DFT results

## aqueous [Sn(C6H4O2)(H2O)2], distorted seesaw, singlet, ligand bound by 2 phenolic O; ligand, in any protonation state: catecholate
B3LYP-D4/C-PCM with no outer waters results
bond length from Sn to the ligand's phenolic O: 2.127 Å
d_min(Sn–OH2): 2.628 Å
longest Sn–OH2 bond length: 2.635 Å